Q: What does Boltzmann equation in r²SCAN give for AlCrP2O2N4 (space group Pmc21) (temperature: 300, grain: 20)?
A: The mean relative phonon linewidth at 300 K (BTE, r2SCAN) is 0.44 % and the fractional contribution of intermode tunnelling to κ_ph at T = 300 K from the phonon Boltzmann equation in r2SCAN is 0.59 %.

Task: estimate the r²SCAN+rVV10 result for CuHg (space group Pm-3m).
Answer: degree of current spin polarization (negative when minority-spin dominated) 0.00 %, RMS Fermi velocity v_F,rms 14.59 10⁵ m/s, minimum plasma frequency over all directions 9.30 eV, resistivity × mean free path (ρλ) 8.4 10⁻¹⁶ Ω m², ρλ figure of merit along the optimum axis 8.4 10⁻¹⁶ Ω m² and resistivity × electron MFP, worst axis 8.4 10⁻¹⁶ Ω m²

Q: What does DFT (r2SCAN) give for barium hexaboride (space group Pm-3m)?
A: The 1/α at 30.4 nm (TDDFT) is 54.2 nm, the 1/α at 58.4 nm (TDDFT) is 8.7 nm, the TDDFT reflectance at 30.4 nm is 1.02 % and the TDDFT reflectance at 58.4 nm is 10.9 %.

Q: What does DFT (r2SCAN) give for KTlRe2O8 (space group P2_1)?
A: The static relative permittivity is 7.3.

Task: estimate the r²SCAN+U result for TiV6O8 (space group I-42m).
Answer: modulus of rigidity 86 GPa and Young's modulus (Y) 217 GPa

Task: estimate the DFT (r2SCAN) result for Zr3V5Si (space group C2/m).
Answer: crystal density 6.12 g/cm3, E_compound − E_competing phases 90 meV atom⁻¹, E_coh per atom 5.20 eV atom⁻¹ and N(E_F) 1.14 per eV per atom

Task: estimate the r²SCAN+U result for pyrochlore Lu2V2O7.
Answer: atomic volume 11.0 A^3/atom

Q: What does DFT (r2SCAN) give for CsBe2I5 (space group P31m)?
A: The magnetic moment is 0.00 Bohr magnetons per atom.

Q: What does Meep, on r²SCAN with the gap of HSE06 give for InCl (space group Fm-3m)?
A: The extinction ratio of the wire-grid polariser at a wavelength of 193 nm is 14.4 dB and the pass-axis transmittance of the wire grid at 193 nm is 26 %.

Task: estimate the hybrid DFT (HSE06) result for Mg3GeTe (space group P3m1).
Answer: computed E_g (direct) 1.51 eV

Task: estimate the DFT (r2SCAN) result for Li3MgHf8Zr4N16 (space group P4/mmm).
Answer: heat of formation -1.80 eV atom⁻¹

Task: estimate the DD-RSH-CAM with spin-orbit coupling result for CsCuAl2Te4 (space group Ama2).
Answer: computed DD-RSH-CAM minimum direct gap minus fundamental gap 0.00 eV

Q: What does r²SCAN with the gap of HSE06, with independent particles give for Ba2CuReN4 (space group P2_1/m)?
A: The Im(ñ) of the film at 193 nm is 1.31 and the film RI at 193 nm is 2.04.

Task: estimate the DFT (r2SCAN) result for W2PN (space group P-6m2).
Answer: modulus of rigidity 156 GPa and Young's modulus (Y) 402 GPa

Q: What does DFT (r2SCAN) give for 2H-copper scandium oxide (temperature: 300)?
A: The κ_L,c(300 K) from DFT (r2SCAN) + phonon BTE is 33.40 W/m·K and the r2SCAN lattice thermal conductivity to linear CTE ratio κ_L/α at 300 K is 6.40 MW/m.

Q: What does DFT (r2SCAN) give for AgZn2AlSe4 (space group I-42m)?
A: The atomic volume is 23.7 A^3/atom.

Task: estimate the DFT (r2SCAN) result for the Ge2B2O7 (100) surface (space group C2/m).
Answer: IP 8.48 eV

Q: What does DFT (r2SCAN) give for TiNbCd2 (space group P4mm)?
A: The crystal density is 8.02 g/cm3, the E_compound − E_competing phases is 33 meV atom⁻¹, the E_coh per atom is 3.32 eV atom⁻¹ and the N(E_F) is 0.40 per eV per atom.

Task: estimate the Meep, on r²SCAN result for TiTaB2 (space group Pmc21).
Answer: image contrast of the mask's dense lines 96.5 % and mask's best-focus shift between two pitches 5.7 nm

Task: estimate the r²SCAN+U result for CaCu2O2 (space group P4_12_12).
Answer: heat of formation -1.63 eV atom⁻¹

Task: estimate the r²SCAN+U result for LaMgVO5 (space group P21/c).
Answer: computed E_g 3.52 eV

Task: estimate the AMSET without the carriers' screening of phonons (r²SCAN's bands fitted to HSE06's, with spin-orbit coupling) result for CaCd2Sb2 (space group P-3m1) (temperature: 600, bands: hse06, carriers: holes, doping: 19).
Answer: AMSET-predicted Seebeck coefficient α at n_h = 10¹⁹ cm⁻³ and T = 600 K 305 μV K⁻¹, maximum p-type power factor at 600 K from AMSET 18.8 μW/(cm K²), p-type PF_max (AMSET, best axis, 600 K) 22.0 μW/(cm K²), AMSET peak σS² along the most favorable axis divided by σS² along the least favorable axis at equal p-type doping and 600 K 1.3 and peak p-type ZT at 600 K with an assumed lattice thermal conductivity 0.65

Q: What does DFT (r2SCAN) give for ScTa2B6 (space group P6/mmm)?
A: The crystal density is 9.41 g/cm3, the E_coh per atom is 7.22 eV atom⁻¹ and the N(E_F) is 0.195 per eV per atom.

Task: estimate the DFT (r2SCAN) result for YCo2B2 (space group I4/mmm).
Answer: crystal density 6.45 g/cm3, E_compound − E_competing phases -48 meV atom⁻¹, E_coh per atom 5.70 eV atom⁻¹ and N(E_F) 0.30 per eV per atom

Task: estimate the DFT (r2SCAN) result for Sc3Te2Se (space group R-3m).
Answer: modulus of rigidity 42 GPa and Young's modulus (Y) 106 GPa

Task: estimate the strained cells' stresses (r²SCAN) result for sulvanite-type Cu3VTe4 (space group P-43m) (temperature: 600, bands: hse06, carriers: electrons, doping: 19).
Answer: P-wave modulus M as provided to AMSET 61 GPa

Task: estimate the r²SCAN+U result for Tl2VO3 (space group Pnma) (remark: the magnetic order is undecided).
Answer: largest site-resolved magnetic moment 0.74 μ_B, magnetization 0.10 T and E(lowest non-FM order) − E(FM) 1 meV per magnetic atom

Q: What does r²SCAN+U give for Cs2MnO2 (space group Ibam)?
A: The atomic volume is 23.4 A^3/atom.

Task: estimate the DFT (r2SCAN) result for Mo2Pt (space group Cmcm).
Answer: RMS Fermi velocity v_F,rms 4.04 10⁵ m/s, a-axis plasma energy ħω_p 4.90 eV, ω_p,b 4.19 eV and plasma frequency along the c axis 4.52 eV

Task: estimate the DFT (r2SCAN) result for the tricopper arsenide (001) surface (space group Pmmn).
Answer: electron work function 4.69 eV

Task: estimate the DFT (PBEsol) result for ScHfInN (space group P63mc).
Answer: magnetic moment 0.00 Bohr magnetons per atom

Task: estimate the PBEsol, with HSE06's band energies result for ZnSb2 (space group Pna2_1) (carriers: electrons).
Answer: magnitude of the Seebeck coefficient at an electron concentration of 10¹⁸ cm⁻³ in that model 440 μV K⁻¹ and DOS effective mass m*_d of electrons with HSE06 band energies 1.00 mₑ